First-principles data

Calculations on cubic SiC (silicon carbide) (F-43m) (tensile axis ∥ [110], all other σ_ij = 0) with r2SCAN meta-GGA yield a transverse strain along [001] at 15% tensile strain of -5.5 %, a transverse strain along [001] at 17.5% tensile strain of -6.5 %, a transverse strain along [001] at 20% tensile strain of -7.5 %, a transverse strain along [001] at 22.5% tensile strain of -8.6 %, a transverse strain along [001] at 25% tensile strain of -9.7 % and a transverse strain along [001] at 27.5% tensile strain of -11.0 %.
With r2SCAN meta-GGA, we obtain for Al (Fm-3m) (under a constant hydrostatic pressure of 4 GPa, in tension along [100], other stresses relaxed, stress and strain counted from the hydrostatic state) a transverse strain along [010] at 15% tensile strain of -3.1 % and a transverse strain along [010] at 17.5% tensile strain of -3.5 %.
With r2SCAN meta-GGA, we obtain for WSi2 (I4/mmm) (C11b structure, under a constant hydrostatic pressure of 8 GPa, in tension along [001], other stresses relaxed, stress and strain counted from the hydrostatic state) a transverse strain perpendicular to the loading direction and to [100] at 1% tensile strain of -0.2 %, a transverse strain perpendicular to the loading direction and to [100] at 2.5% tensile strain of -0.5 %, a transverse strain perpendicular to the loading direction and to [100] at 5% tensile strain of -0.9 % and a transverse strain perpendicular to the loading direction and to [100] at 7.5% tensile strain of -1.4 %.
With r2SCAN meta-GGA, we obtain for cubic TiN (titanium nitride) (Fm-3m) (under [111] uniaxial compressive stress) a strain perpendicular to both the compression axis and [1-10] at 12% axial shortening of 3.6 %, a strain perpendicular to both the compression axis and [1-10] at 14% axial shortening of 4.4 %, a strain perpendicular to both the compression axis and [1-10] at 16% axial shortening of 5.3 %, a strain perpendicular to both the compression axis and [1-10] at 18% axial shortening of 6.3 %, a strain perpendicular to both the compression axis and [1-10] at 19.3% axial shortening of 7.1 % and a strain perpendicular to both the compression axis and [1-10] at 20% axial shortening of 7.6 %.
Calculations on C (Fd-3m) (in compression along [110], other stresses relaxed) with r2SCAN meta-GGA yield a strain perpendicular to both the compression axis and [001] at 12% axial shortening of 0.0 %, a strain perpendicular to both the compression axis and [001] at 14% axial shortening of 0.0 %, a strain perpendicular to both the compression axis and [001] at 16% axial shortening of -0.1 %, a strain perpendicular to both the compression axis and [001] at 18% axial shortening of -0.1 %, a strain perpendicular to both the compression axis and [001] at 20% axial shortening of -0.1 % and a strain perpendicular to both the compression axis and [001] at 22% axial shortening of 1.0 %.
Calculations on W (Im-3m) (in tension along [111], other stresses relaxed) with r2SCAN meta-GGA yield a transverse strain along [1-10] at 1% tensile strain of -0.3 %, a transverse strain along [1-10] at 2.5% tensile strain of -0.7 %, a transverse strain along [1-10] at 5% tensile strain of -1.4 %, a transverse strain along [1-10] at 7.5% tensile strain of -2.1 %, a transverse strain along [1-10] at 10% tensile strain of -2.8 % and a transverse strain along [1-10] at 12.5% tensile strain of -3.4 %.
Calculations on cubic GaP (gallium phosphide) (F-43m) (tensile axis ∥ [100], all other σ_ij = 0) with r2SCAN meta-GGA yield a transverse strain perpendicular to the loading direction and to [010] at 15% tensile strain of -3.2 %, a transverse strain perpendicular to the loading direction and to [010] at 17.5% tensile strain of -3.5 %, a transverse strain perpendicular to the loading direction and to [010] at 20% tensile strain of -3.7 %, a transverse strain perpendicular to the loading direction and to [010] at 22.5% tensile strain of -3.9 %, a transverse strain perpendicular to the loading direction and to [010] at 25% tensile strain of -4.0 % and a transverse strain perpendicular to the loading direction and to [010] at 27.5% tensile strain of -4.2 %.
With r2SCAN meta-GGA, we obtain for hexagonal TaN (tantalum nitride) (P-6m2) (WC prototype, tensile loading in the [2-1-10] direction at a fixed negative pressure of magnitude 2 GPa, other stresses relaxed, stress and strain referenced to the hydrostatic state) a transverse strain perpendicular to the loading direction and to [0001] at 1% tensile strain of -0.3 %, a transverse strain perpendicular to the loading direction and to [0001] at 2.5% tensile strain of -0.7 %, a transverse strain perpendicular to the loading direction and to [0001] at 5% tensile strain of -1.3 %, a transverse strain perpendicular to the loading direction and to [0001] at 7.5% tensile strain of -1.9 %, a transverse strain perpendicular to the loading direction and to [0001] at 10% tensile strain of -2.6 % and a transverse strain perpendicular to the loading direction and to [0001] at 12.5% tensile strain of -3.1 %.
With r2SCAN meta-GGA, we obtain for cubic InP (indium phosphide) (F-43m) (tensile axis ∥ [100], all other σ_ij = 0) a transverse strain along [010] at 1% tensile strain of -0.4 %, a transverse strain along [010] at 2.5% tensile strain of -0.9 %, a transverse strain along [010] at 5% tensile strain of -1.7 %, a transverse strain along [010] at 7.5% tensile strain of -2.4 %, a transverse strain along [010] at 10% tensile strain of -3.1 % and a transverse strain along [010] at 12.5% tensile strain of -3.7 %.
Calculations on NiAl (Pm-3m) (under a constant hydrostatic pressure of 4 GPa, in tension along [100], other stresses relaxed, stress and strain counted from the hydrostatic state) with r2SCAN meta-GGA yield a transverse strain perpendicular to the loading direction and to [010] at 30% tensile strain of -9.7 %, a transverse strain perpendicular to the loading direction and to [010] at 32.5% tensile strain of -10.0 %, a transverse strain perpendicular to the loading direction and to [010] at 35% tensile strain of -10.3 % and a transverse strain perpendicular to the loading direction and to [010] at 37.5% tensile strain of -10.6 %.
With r2SCAN meta-GGA, we obtain for cubic CoSi2 (cobalt disilicide) (Fm-3m) (CaF2 prototype, tensile axis ∥ [100], constant hydrostatic P = 8 GPa, other σ_ij relaxed, σ = ε = 0 under pressure alone) (remark: run without spin, though a magnetic state lies lower at the highest stress) a transverse strain perpendicular to the loading direction and to [010] at 1% tensile strain of -0.4 %, a transverse strain perpendicular to the loading direction and to [010] at 2.5% tensile strain of -0.9 %, a transverse strain perpendicular to the loading direction and to [010] at 5% tensile strain of -1.8 %, a transverse strain perpendicular to the loading direction and to [010] at 7.5% tensile strain of -2.7 %, a transverse strain perpendicular to the loading direction and to [010] at 10% tensile strain of -3.5 % and a transverse strain perpendicular to the loading direction and to [010] at 12.5% tensile strain of -4.3 %.
With r2SCAN meta-GGA, we obtain for ordered Mg-for-Ga substitution (1 per 8 Ga sites) in GaAs (gallium arsenide) (F-43m) (charge-neutral Ga7MgAs8 cell with F-43m symmetry, under [111] uniaxial tensile stress, remaining stresses zero) a transverse strain along [1-10] at 14.4% tensile strain of -2.3 %, a transverse strain along [1-10] at 15% tensile strain of -2.3 %, a transverse strain along [1-10] at 15.6% tensile strain of -2.4 %, a transverse strain along [1-10] at 16.2% tensile strain of -2.4 % and a transverse strain along [1-10] at 17.5% tensile strain of -2.4 %.